Calculated properties

4H-SiC [P63mc], Be on Si's site next to Sc on Si's site, 4H polytype, charge -2, spin 1/2, on the hexagonal site of Si and the quasi-cubic site of Si, about Cs symmetry, nucleus: Sc with 5 C at 2.10 to 2.79 Å, part of the defect, 2.11 Å from the atom with the most spin / DD-PBE0 on HSE06 geometries (remark: not checked against measurements) / nuclear quadrupole coupling constant of ⁴⁵Sc 11.5 MHz
m-hafnium oxide, Cu in an interstitial position paired with Sc incorporated on the Hf sublattice, charge +1, spin 1/2, about C1 symmetry, nucleus: Sc with 7 O at 2.05 to 2.33 Å and 1 Cu at 2.51 Å, part of the defect, 2.51 Å from the atom with the most spin / DFT-HSE06 (remark: not checked against measurements) / nuclear quadrupole coupling constant of ⁴⁵Sc 11.4 MHz / η 0.26
m-zirconia, Sc incorporated on the Zr sublattice paired with Nb incorporated on the Zr sublattice, charge +1, spin 1/2, about C1 symmetry, nucleus: Sc with 7 O at 2.12 to 2.31 Å, part of the defect, 2.2 Å from the atom with the most spin / DD-PBE0 on HSE06 geometries (remark: not checked against measurements; a lower, rearranged state exists) / nuclear quadrupole coupling constant of ⁴⁵Sc 14.3 MHz